RhCo(11-20) (P-6m2), 7.9 Å slab / PET-OMat-S (machine-learned potential) / surface energy 2.36 J/m^2